CuSeO4 (space group Pnma)
functional: r2SCAN+rVV10
mass density: 4.72 g/cm^3
crystal binding energy relative to isolated atoms: 3.78 eV per atom

CaZnUO5 (space group P21/c)
functional: r²SCAN
mass density: 6.39 g/cm^3
energy above the lowest-energy combination of other phases: 135 meV/atom
crystal binding energy relative to isolated atoms: 5.79 eV per atom

InZn2Co (space group P42/mnm)
functional: r²SCAN
mass density: 7.46 g/cm^3
energy above the lowest-energy combination of other phases: 98 meV/atom
crystal binding energy relative to isolated atoms: 2.48 eV per atom
Fermi-level density of states: 0.17 per eV per atom

RhFeLa2Te6 (space group C2/m)
functional: r2SCAN+rVV10
mass density: 6.92 g/cm^3
energy above the lowest-energy combination of other phases: 106 meV/atom
crystal binding energy relative to isolated atoms: 4.45 eV per atom
Fermi-level density of states: 0.09 per eV per atom

BeCo2ScB2 (space group P6/mmm)
functional: r²SCAN
mass density: 5.51 g/cm^3
energy above the lowest-energy combination of other phases: 174 meV/atom
crystal binding energy relative to isolated atoms: 5.29 eV per atom
Fermi-level density of states: 0.53 per eV per atom

MoNa4Se5 (space group P-1)
functional: r²SCAN
mass density: 4.02 g/cm^3
energy above the lowest-energy combination of other phases: 121 meV/atom
crystal binding energy relative to isolated atoms: 3.14 eV per atom

K3VO4 (space group I-42m)
functional: r²SCAN
mass density: 2.60 g/cm^3
energy above the lowest-energy combination of other phases: 57 meV/atom
crystal binding energy relative to isolated atoms: 4.64 eV per atom

Fe2CuGeC2O4F12 (space group C2/c)
functional: r2SCAN+U+rVV10
mass density: 3.31 g/cm^3
energy above the lowest-energy combination of other phases: 38 meV/atom

alpha-BBO (BaB2O4)
functional: r2SCAN+rVV10
mass density: 3.82 g/cm^3
energy above the lowest-energy combination of other phases: 25 meV/atom
crystal binding energy relative to isolated atoms: 6.67 eV per atom
observed: BaB2O4 (β, R3c): density 3.84 g/cm³ (single crystal, at 273 or 293 K)

Hf2CuSi3 (space group Cmcm)
functional: r²SCAN
mass density: 8.98 g/cm^3
energy above the lowest-energy combination of other phases: 7 meV/atom
crystal binding energy relative to isolated atoms: 5.71 eV per atom
Fermi-level density of states: 0.22 per eV per atom

RbNiO2 (space group I-42d)
functional: r²SCAN
mass density: 4.59 g/cm^3
energy above the lowest-energy combination of other phases: 80 meV/atom
crystal binding energy relative to isolated atoms: 4.02 eV per atom

NiZr2O5 (space group Cmcm)
functional: r2SCAN+U
mass density: 4.98 g/cm^3
energy above the lowest-energy combination of other phases: 116 meV/atom

GaAgSiO5 (space group Pnnm)
functional: r²SCAN
mass density: 4.59 g/cm^3
energy above the lowest-energy combination of other phases: 145 meV/atom
crystal binding energy relative to isolated atoms: 4.78 eV per atom

NbBiO4 (space group P21)
functional: SCAN
mass density: 5.41 g/cm^3
observed: NbBiO4 (phase not stated): density 7.297 g/cm³ (from XRD lattice parameters)

VMnMg2O4 (space group P2/m)
functional: r2SCAN+U
mass density: 4.59 g/cm^3
energy above the lowest-energy combination of other phases: 40 meV/atom

Nb4RuBa3O15 (space group P4/mbm)
functional: r²SCAN
mass density: 5.93 g/cm^3
energy above the lowest-energy combination of other phases: 27 meV/atom
crystal binding energy relative to isolated atoms: 6.38 eV per atom